Simulation summary

When monoclinic NiSbTe4 (P2/m) (+0.8% [100] uniaxial strain) is calculated with LDA, the average volume per atom is 26.0 Å³ per atom.
We ran r²SCAN on rhombohedral ordered AlP0.6Sb0.4 (R3m) and found that its average volume per atom is 23.8 Å³ per atom.